[r²SCAN+U] CuMg2Ta2O8 (space group C2/c): average QTAIM charge of Cu = 1.35 e, average QTAIM charge of Mg = 1.76 e, average QTAIM charge of Ta = 2.98 e, average QTAIM charge of O = -1.35 e
[r²SCAN+rVV10] As5Ca8S (space group I-4, tetragonal): average QTAIM charge of Ca = 1.40 e, average QTAIM charge of As = -1.93 e, average QTAIM charge of S = -1.57 e
[r2SCAN meta-GGA] Pd8Sn2Se (space group C2/m): average QTAIM charge of Pd = -0.19 e, average QTAIM charge of Sn = 0.82 e, average QTAIM charge of Se = -0.13 e
[r²SCAN+rVV10] hafnium tetraiodide (HfI4) (space group C2/c, monoclinic): average QTAIM charge of Hf = 2.04 e, average QTAIM charge of I = -0.51 e
[r²SCAN+rVV10] C14H18N4O3 (space group P-1, triclinic): average QTAIM charge of C = 0.44 e, average QTAIM charge of H = 0.14 e, average QTAIM charge of O = -1.16 e, average QTAIM charge of N = -1.32 e
[r2SCAN meta-GGA] MgZnO2 (space group Pmc21): average QTAIM charge of Mg = 1.73 e, average QTAIM charge of Zn = 1.26 e, average QTAIM charge of O = -1.50 e
[r²SCAN+rVV10] bismuth tellurobromide (BiTeBr) (space group P63mc, hexagonal): average QTAIM charge of Bi = 0.99 e, average QTAIM charge of Te = -0.40 e, average QTAIM charge of Br = -0.59 e
[r2SCAN meta-GGA] CuNbO3 (space group R-3c, rhombohedral): average QTAIM charge of Cu = 0.85 e, average QTAIM charge of Nb = 2.84 e, average QTAIM charge of O = -1.23 e
[r²SCAN+U] CoGeNa2O4 (space group Pc, monoclinic): average QTAIM charge of Na = 0.87 e, average QTAIM charge of Co = 1.33 e, average QTAIM charge of Ge = 2.41 e, average QTAIM charge of O = -1.37 e
[r2SCAN meta-GGA] Pt2ScZr (space group Cmcm, orthorhombic): average QTAIM charge of Sc = 1.67 e, average QTAIM charge of Zr = 1.82 e, average QTAIM charge of Pt = -1.74 e
[r2SCAN meta-GGA] Co5Ir (space group Cmmm, orthorhombic): average QTAIM charge of Co = 0.17 e, average QTAIM charge of Ir = -0.84 e
[r²SCAN+rVV10] Bi5GePt3 (space group P31m, trigonal): average QTAIM charge of Pt = -0.84 e, average QTAIM charge of Ge = 0.31 e, average QTAIM charge of Bi = 0.44 e
[r2SCAN meta-GGA] AuCuMnZn (space group F-43m, cubic): average QTAIM charge of Mn = 0.75 e, average QTAIM charge of Cu = -0.03 e, average QTAIM charge of Au = -0.96 e, average QTAIM charge of Zn = 0.24 e
[r²SCAN+U] F6LiMnV (space group P321, trigonal): average QTAIM charge of Li = 0.92 e, average QTAIM charge of Mn = 1.68 e, average QTAIM charge of V = 2.13 e, average QTAIM charge of F = -0.79 e
[r²SCAN+rVV10] (NH4)2SO4 (space group Pna21): average QTAIM charge of N = -1.19 e, average QTAIM charge of H = 0.51 e, average QTAIM charge of S = 4.04 e, average QTAIM charge of O = -1.43 e
[r2SCAN meta-GGA] Hf2Nb3Ti2 (space group R-3m, rhombohedral): average QTAIM charge of Hf = 0.46 e, average QTAIM charge of Ti = 0.61 e, average QTAIM charge of Nb = -0.71 e
[r2SCAN meta-GGA] Ca2Pt4ZnSb3 (space group P-4m2): average QTAIM charge of Ca = 1.47 e, average QTAIM charge of Pt = -1.12 e, average QTAIM charge of Zn = 0.44 e, average QTAIM charge of Sb = 0.36 e
[r²SCAN+rVV10] AgBrH3N (space group P21/m, monoclinic): average QTAIM charge of Ag = 0.48 e, average QTAIM charge of N = -1.14 e, average QTAIM charge of H = 0.42 e, average QTAIM charge of Br = -0.58 e
[r²SCAN+rVV10] C8H7Cl2NO (space group P21/c, monoclinic): average QTAIM charge of C = 0.26 e, average QTAIM charge of H = 0.14 e, average QTAIM charge of O = -1.26 e, average QTAIM charge of N = -1.34 e, average QTAIM charge of Cl = -0.24 e
[r2SCAN meta-GGA] CuDyOSe (space group P4/nmm, tetragonal): average QTAIM charge of Dy = 2.10 e, average QTAIM charge of Cu = 0.35 e, average QTAIM charge of O = -1.39 e, average QTAIM charge of Se = -1.07 e
[r2SCAN meta-GGA] AlCu3Ge4Y2 (space group P-4m2, tetragonal): average QTAIM charge of Y = 1.72 e, average QTAIM charge of Cu = -0.34 e, average QTAIM charge of Al = 1.72 e, average QTAIM charge of Ge = -1.03 e
[r²SCAN+U+rVV10] MnH2Cl4 (space group C2/m): average QTAIM charge of Mn = 1.46 e, average QTAIM charge of H = 0.39 e, average QTAIM charge of Cl = -0.56 e
[r2SCAN meta-GGA] Ag2F4Rb (space group C2/c, monoclinic): average QTAIM charge of Rb = 0.91 e, average QTAIM charge of Ag = 0.97 e, average QTAIM charge of F = -0.71 e
[r²SCAN+rVV10] Pd3Rb2S6Th (space group Fmmm, orthorhombic): average QTAIM charge of Rb = 0.84 e, average QTAIM charge of Pd = 0.26 e, average QTAIM charge of Th = 2.30 e, average QTAIM charge of S = -0.80 e
[r2SCAN meta-GGA] Y2Au2Zn3 (space group C2/m): average QTAIM charge of Y = 1.72 e, average QTAIM charge of Au = -1.52 e, average QTAIM charge of Zn = -0.13 e
[r²SCAN+rVV10] barium oxychloride (Ba4OCl6) (space group P63mc, hexagonal): average QTAIM charge of Ba = 1.58 e, average QTAIM charge of O = -1.43 e, average QTAIM charge of Cl = -0.82 e
[r2SCAN meta-GGA] VCrMnGa (space group F-43m): average QTAIM charge of V = 0.60 e, average QTAIM charge of Cr = 0.17 e, average QTAIM charge of Mn = -0.24 e, average QTAIM charge of Ga = -0.53 e
[r2SCAN meta-GGA] Ta5Nb6Rh (space group Cmmm): average QTAIM charge of Ta = -0.05 e, average QTAIM charge of Nb = 0.28 e, average QTAIM charge of Rh = -1.43 e
[r2SCAN meta-GGA] Ce3InC (space group Pm-3m): average QTAIM charge of Ce = 1.25 e, average QTAIM charge of In = -1.81 e, average QTAIM charge of C = -1.93 e
[r2SCAN meta-GGA] V3Fe5B2 (space group P4/mbm): average QTAIM charge of V = 1.07 e, average QTAIM charge of Fe = -0.36 e, average QTAIM charge of B = -0.70 e
[r2SCAN meta-GGA] BiCa5Sn2 (space group I4/mcm, tetragonal): average QTAIM charge of Ca = 1.31 e, average QTAIM charge of Sn = -1.99 e, average QTAIM charge of Bi = -2.23 e
[r2SCAN meta-GGA] B2HfNa2O6 (space group R-3, rhombohedral): average QTAIM charge of Na = 0.89 e, average QTAIM charge of Hf = 2.78 e, average QTAIM charge of B = 2.42 e, average QTAIM charge of O = -1.57 e